Compound  Symmetry  Functional  Result
S1 Si3 Zr5  P6₃/mcm  r2SCAN meta-GGA  calculated energy band gap 0.00 eV
zirconium(I) iodide (ZrI)  P4/nmm  rev-vdW-DF2  net spin moment 0.00 μ_B/atom
In2 S3 Si1  P1̄  r2SCAN+rVV10 with independent particles and HSE06's gap  independent-particle electronic dielectric constant 8.05; spread in the absorption edge across light polarizations 0.25 eV; theoretical maximum solar cell efficiency for a film 500 nm thick 17.0 %; linear absorption coefficient at a wavelength of 589 nm 1.19 per μm
lead sulfocyanate (Pb(SCN)₂)  P4̄m2  HSE06 hybrid DFT  calculated minimum direct energy gap 3.27 eV
PrPdIn5  P4/mmm  a learned potential, Reuss's bound at 300 K, on a structure that the potential relaxed and DFT didn't  Reuss-averaged bulk modulus B_R at 300 K (ML potential) 69.1 GPa
Al1 Ba1 Sn1  P6̄m2  r2SCAN meta-GGA  heat of formation -0.57 eV atom⁻¹
Ba3 Pb2 Se2  R3̄m  r2SCAN+rVV10  net spin moment 0.00 μ_B/atom
Mg4Pt3Sb4  P-43m  r2SCAN meta-GGA  density ρ 7.93 g/cc; cohesive energy 3.78 eV atom⁻¹; D(E_F) 0.341 per eV per atom